Computed values

RuAl in Pm-3m (in shear on (110) along [1-10], other stresses relaxed) was studied in DFT (r2SCAN), where its distance between the Ru-Ru neighbours that the load stretches most (at 28% shear strain) equals 3.514 Å.